atomic H adsorbed on amorphous SiO2 with 4.1 F per nm² (adsorbate surface density 0.69 × 10¹⁸ m⁻²) was studied in RPBE-D3//r²SCAN+rVV10 (remark: not checked against measurements; distant slab atoms move, so it may depend on the cell's size; one small patch, and a learned potential made the glass; the surface is metastable, as it has a lower form; a bond of the surface opens), where its Ead (negative values indicate attraction to the surface) equals -0.58 eV and its Ead referenced to 0.5 H2 equals 1.71 eV.